DFT results

Q: What does r2SCAN give for TiIr2NbO8 in Cmmm (at 12 GPa)?
A: The cell volume per atom is 10.6 Å3/atom.